DFT results

gaseous VF by ωB97M-V//PBE0-D3(BJ) => multiplicity (2S + 1) of the ground state 5
gaseous Al(NCO)2⁻, anion of: bis(isocyanato)aluminium by ωB97M-V//ωB97X-D3(BJ) => multiplicity of the most stable spin state 1
gaseous Rh(CH3)Cl2 by ωB97M-V//ωB97X-D3(BJ) => lowest-energy spin multiplicity 3
gaseous TiCl2(NH2)⁺, cation of: amidodichlorotitanium by ωB97M-V//ωB97X-D3(BJ) => multiplicity of the most stable spin state 1
gaseous Mo(CO)2(NO)⁺, cation of: dicarbonyl(nitrosyl)molybdenum by ωB97M-V//ωB97X-D3(BJ) => multiplicity of the most stable spin state 1
gaseous PdMe2(tmeda), tmeda: tetramethylethylenediamine by ωB97M-V//PBE0-D3(BJ) => multiplicity (2S + 1) of the ground state 1
gaseous Ir(PF3)3⁺, cation of: tris(trifluorophosphine)iridium by ωB97M-V//ωB97X-D3(BJ) => multiplicity of the most stable spin state 1
gaseous Cu(acac)(PH3)⁺, cation of: (acetylacetonato)(phosphine)copper by ωB97M-V//ωB97X-D3(BJ) => multiplicity of the most stable spin state 2
gaseous MoMeF3⁺, cation of: trifluoro(methyl)molybdenum by ωB97M-V//ωB97X-D3(BJ) => multiplicity of the most stable spin state 2
gaseous FeCl⁻, anion of: iron monochloride by ωB97M-V//ωB97X-D3(BJ) => multiplicity of the most stable spin state 5
gaseous InMe(OMe)⁻, anion of: methoxo(methyl)indium by ωB97M-V//ωB97X-D3(BJ) => multiplicity of the most stable spin state 1
gaseous Mo(EtCp)2⁻, anion of: bis(ethylcyclopentadienyl)molybdenum by ωB97M-V//ωB97X-D3(BJ) => multiplicity of the most stable spin state 2
gaseous RuCp(allyl)⁻, anion of: (allyl)(cyclopentadienyl)ruthenium by ωB97M-V//ωB97X-D3(BJ) => multiplicity of the most stable spin state 2
gaseous MoO(Me-amd)⁺, cation of: (N,N'-dimethylacetamidinato)oxomolybdenum by ωB97M-V//ωB97X-D3(BJ) => multiplicity of the most stable spin state 1
gaseous IrO2Br, name: bromodioxoiridium by ωB97M-V//ωB97X-D3(BJ) => multiplicity of the most stable spin state 1
gaseous IrCl2⁺, cation of: iridium dichloride by ωB97M-V//ωB97X-D3(BJ) => multiplicity of the most stable spin state 5
gaseous Hf(OEt), name: ethoxohafnium by ωB97M-V//ωB97X-D3(BJ) => multiplicity of the most stable spin state 2
gaseous IrBr3⁺, cation of: iridium tribromide by ωB97M-V//ωB97X-D3(BJ) (remark: a ground state's spin is unsure) => multiplicity of the most stable spin state 4
gaseous WMe5 by ωB97M-V//PBE0-D3(BJ) => multiplicity (2S + 1) of the ground state 2
gaseous TeO2Cl⁺, rearranged, cation of: chlorodioxotellurium by ωB97M-V//ωB97X-D3(BJ) => multiplicity of the most stable spin state 1
gaseous RuO2(OH)2⁻, anion of: dihydroxodioxoruthenium by ωB97M-V//ωB97X-D3(BJ) => multiplicity of the most stable spin state 2
gaseous OsOF, name: fluorooxoosmium by ωB97M-V//ωB97X-D3(BJ) => multiplicity of the most stable spin state 2
gaseous RuF2(CO)2, name: dicarbonyldifluororuthenium by ωB97M-V//ωB97X-D3(BJ) (remark: a ground state's spin is unsure) => multiplicity of the most stable spin state 1
gaseous ZrCl3 by ωB97M-V//PBE0-D3(BJ) => multiplicity (2S + 1) of the ground state 2
gaseous Cr(CO)3⁻, anion of: tricarbonylchromium by ωB97M-V//ωB97X-D3(BJ) (remark: a ground state's spin is unsure) => multiplicity of the most stable spin state 6
gaseous MoBr4 by ωB97M-V//PBE0-D3(BJ) => multiplicity (2S + 1) of the ground state 3
gaseous MoCl3(NEtMe), name: trichloro(ethylmethylamido)molybdenum by ωB97M-V//ωB97X-D3(BJ) => multiplicity of the most stable spin state 3
gaseous ZrCp(NH2), name: amido(cyclopentadienyl)zirconium by ωB97M-V//ωB97X-D3(BJ) => multiplicity of the most stable spin state 3
gaseous RuO2I⁻, anion of: iododioxoruthenium by ωB97M-V//ωB97X-D3(BJ) => multiplicity of the most stable spin state 1
gaseous Ru(cymene)(tmm), cymene: p-cymene, tmm: trimethylenemethane by ωB97M-V//PBE0-D3(BJ) => multiplicity of the electronic ground state 1
gaseous TaEt⁻, anion of: ethyltantalum by ωB97M-V//ωB97X-D3(BJ) => multiplicity of the most stable spin state 4
gaseous RhI2 by ωB97M-V//PBE0-D3(BJ) (remark: a ground state's spin is unsure) => multiplicity (2S + 1) of the ground state 4